Sc8Te7Se5 [P1] | LAK (remark: doubtful: it includes the strain energy of another functional's geometry) | mixing enthalpy with respect to Fddd Sc2Te3 and Fddd Sc2Se3: 25.01 meV/atom